Task: estimate the HSE06 result for an H interstitial near the SiO₂/GaN(11̄00) interface (3.3 Å into the amorphous SiO2 from interface 1, bonded to 1 O at charge +1, bonded to 1 Si at charge -1) (remark: one site in one model).
Answer: M_tot (spin) for charge state -1 0.00 μB, d(H–Si), shortest bond of the H atom, q = -1 1.462 angstrom and IAO partial charge on H (charge state -1) -0.18 e

Q: What does RPBE give for one Hf adatom at the A step of Co(0001), the step with a square microfacet (remark: the same calculation in r2SCAN+rVV10 missed its lab check on barriers)?
A: The energy barrier for adatom hops across the upper terrace is 0.167 eV, the E_d for hopping along the lower side of the step edge is 0.217 eV, the step-edge crossing barrier for a downward hop, referenced to the adatom at the upper edge is 0.779 eV, the ESB for a descending hop (descent transition state relative to terrace transition state) is 0.999 eV, the energy barrier for an adatom at the upper step edge to descend by exchange with a step-edge atom is 0.277 eV and the excess energy of the exchange-descent transition state over the terrace-diffusion transition state is 0.497 eV.

Task: estimate the r2SCAN result for polar orthorhombic HfO₂ (space group Pca2_1) with 6.25% of the cations replaced by Mg and 12.5% by Nb (stress-free, one quasi-random Hf26Nb4Mg2O64 cell, uniform polarization reversal with oxygen crossing the cation planes, through Pbcm) (remark: the same calculation in r2SCAN+rVV10 missed its lab check; real films switch at far lower fields).
Answer: intrinsic coercive field from the maximum slope of the switching path, forward 17.4 MV/cm and ideal coercive field from the steepest point of the switching energy profile, backward 18.9 MV/cm

Q: What does r2SCAN ΔSCF give for a pair made of sodium at the zinc position and sodium at the zinc position in zinc-blende ZnS (charge 0, atom: Na with 6 S at 2.59 to 3.24 Å and 3 Zn at 2.90 to 3.00 Å, part of the defect) (remark: such values missed their lab check, which had only other elements)?
A: The Na 1s core-level binding energy shift relative to substitutional Na on the Zn site in charge state -1 is 1.57 eV, the initial-state component of the Na 1s XPS chemical shift, referenced to sodium substituting for zinc in the -1 charge state is 1.56 eV and the core-hole screening contribution to the Na 1s binding-energy shift with respect to substitutional Na_Zn with charge -1 is 0.01 eV.

Task: estimate the DLPNO-CCSD(T)/CBS//B3LYP-D4 plus ωB97M-V/SMD solvation result for H₂F₃⁻-induced rupture of the Si–O linkage of Si(OH)₂F-OH in aqueous medium (3 further explicit waters, etchant at 1 mol/L, associative path) (remark: this method missed its lab check).
Answer: ΔG‡(25 °C, largest rise from reactants or any earlier minimum) 34.4 kJ mol⁻¹ and lg(k/s⁻¹) per bond from Eyring theory at 25 °C and c(etchant) = 1 mol/L 6.8

Task: estimate the DD-PBE0 on HSE06 geometries result for nickel at the silicon position in zinc-blende Si₀.₅Ge₀.₅ (F4̄3m) (an ordered alloy, charge -1, spin 1/2, about Cs symmetry, nucleus: Ge with 4 Si at 2.40 Å, 6.1 Å from the atom with the most spin, mean of 2 alike) (remark: not the lowest state that a search found; not HSE06's ground state).
Answer: net spin within the atom's Voronoi cell 0.023 electrons

Q: What does r2SCAN+rVV10 give for a freestanding (001)-oriented tetragonal Hf₀.₅Zr₀.₅O₂ (P42/nmc) thin film with a thickness of 6 cation layers (indexed on a 3.6 × 3.6 × 5.2 Å cell, Hf and Zr in alternate planes, with 1 × (O replaced by 2 Cl) on each face per 26 Å² cell) (remark: not checked against measurements; it may have no barrier to the lower form; only metastable; the k-mesh can miss a band edge)?
A: The electron affinity measured from the bulk E_C to the mean of the two surface vacuum levels is 4.47 eV.

Q: What does rev-vdW-DF2//r2SCAN+rVV10 give for the ligand transfer O* + SO2Cl2 → O-SO2Cl* + Cl*, which hands Cl to a top W atom (originally bonded to 5 O) on m-WO₃(001), clean surface (1.08 nm² cell) (remark: not checked against measurements)?
A: The adsorption energy of the unreacted molecule (negative = exothermic) is -0.61 eV and the reaction energy from the separated reactants to the product is -0.77 eV.

Q: What does r2SCAN+rVV10 give for the etch step (*Ge)2GeI2 + I2(g) → (*Ge)GeI3 + *GeI (I2 breaking the Ge-Ge back bond; once the site has reacted with 1 HI) on Ge(111) with one H on each top Ge atom (1.25 nm² cell) (remark: this method missed its lab check on barriers; a ligand bridges two atoms, which the equation doesn't show; a lower path may exist; other bonds change too)?
A: The activation barrier in the reverse direction is 0.37 eV.

Q: What does HSE06 on r2SCAN geometries give for an O atom (bonded to 4 Ga; 2.86 Å from the defect) at an O vacancy holding one H (charge +1; as H on metal; the missing O was bonded to 3 Ga; nearest metals Ga at 1.8 Å, Ga at 2.0 Å, Ga at 2.1 Å, Ga at 3.1 Å and Ga at 3.6 Å) in amorphous In-Ga mixed oxide with a molar In-to-Ga ratio of 1:5 (remark: such values missed their lab check; a learned potential made the glass)?
A: The ¹⁷O NMR quadrupolar coupling parameter C_Q is -5.15 MHz.

Task: estimate the r2SCAN+rVV10 result for an O atom (in C5H7O2; bonded to C, and to La of the surface) of reacted acetylacetone (enol) (split into C5H7O2 (on La) and H (on O)) on hydroxylated hexagonal La₂O₃(0001) with a surface OH concentration of 10.0 × 10¹⁴ cm⁻² (coverage 0.83 per nm²) (remark: one of several forms of this termination; the surface is metastable, as it has a lower form; other products may be lower).
Answer: r(O-C) 1.26 angstrom, O(adsorbate)-La(surface) bond distance 2.57 angstrom and Δz above the uppermost heavy atom of the adsorbate-free surface 0.7 angstrom

Task: estimate the harmonic transition-state theory on rev-vdW-DF2 result for the reaction Ti(N(CH3)2)4* → Ti(N(CH3)2)3* + N(CH3)2* on Si-terminated C54-TiSi2(111) precovered with 7.7 CH3 per nm² (1.82 nm² cell) (remark: this method missed its lab check on clean surfaces' barriers; the barrier may be too high, as the path starts above the reactants' lowest state; the surface itself rearranges; the layer rearranges into a higher form than its reference, and a lower one may exist; may be too fast, as any rise to the separated fragments isn't counted).
Answer: log10(s_r) at 300 °C, with s_r the reactive sticking coefficient without blocking by the layer -24.9

Task: estimate the r2SCAN+rVV10//rev-vdW-DF2 result for Mo((CH₃)₃CN)2Cl₂* → Mo(CH₃C(CH₂)(CH₃)N)((CH₃)₃CN)Cl₂* + H* over Mo(110) at 11.4 preadsorbed Si per nm² (1.75 nm² cell) (remark: the same calculation in rev-vdW-DF2 missed its lab check on clean surfaces' barriers; the surface itself rearranges).
Answer: saddle-point energy with respect to the gaseous reactant -1.28 eV

Q: What does r2SCAN ΔSCF on r2SCAN+rVV10 geometries give for a Ru atom (in a molecule with no bond to the surface; bonded to 10 C) of intact adsorbed Ru(EtCp)2 on hydroxylated monoclinic HfO₂(1̄11) surface (2.3 terminal OH/nm², 2.3 bridging OH/nm²) (coverage 0.76 per nm²) (remark: not checked against measurements; less sure for a transition metal in a compound)?
A: The core-level Ru 3d5/2 binding-energy shift (relative to Ru bonded to 10 C in gaseous Ru(EtCp)2) is -0.28 eV, the initial-state part of the Ru 3d5/2 shift (relative to Ru bonded to 10 C in gaseous Ru(EtCp)2) is 0.57 eV and the final-state (screening) part of the Ru 3d5/2 shift (relative to Ru bonded to 10 C in gaseous Ru(EtCp)2) is -0.85 eV.

Q: What does r2SCAN-D4//PBE0-D3(BJ) give for the gas-phase reaction Ru(CO)4(N2) → Ru(CO)4 + N2 (remark: this method missed its lab check)?
A: The BDE at 298 K is 42.7 kJ mol⁻¹.

Q: What does PBEsol give for the open step along [11-2] on the Ti-ended (111) surface of TiN (Fm-3m) (unreconstructed, one layer high, from the vicinal (375) surface with terraces 7.4 Å wide, second lowest-energy edge termination in PBEsol at midway chemical potentials, whose least coordinated atom is Ti with 2 neighbours, stoichiometric) (remark: such dipoles came out smaller than the few measured ones)?
A: The step dipole moment per repeat unit (positive when it reduces the work function) is 1.011 D.